Q: What does DFT-LDA give for a (100)-oriented VCoAg surface [Imm2, no. 44] (t_film = 7.4 Å) (remark: doubtful: it includes the strain energy of another functional's geometry)?
A: The surface energy is 2.18 J/m^2.

Task: estimate the DFT (PBE) result for the (100) surface of SnCd2F6 [I4/mmm] (5.9 Å film).
Answer: surface energy 0.34 J/m^2